Calculated properties

At the DFT (r2SCAN) level, V$_{5}$Ni (space group Cmmm, no. 65) (at 3 GPa) (remark: without LO-TO splitting) shows an ω$_{max}$(Γ) of 313 1/cm.
At the PET-MAD-S 1.6 (machine-learned potential) level, MgLa2N2 (space group I4/mmm) (remark: without LO-TO splitting) shows an ω$_{max}$(Γ) of 334 1/cm.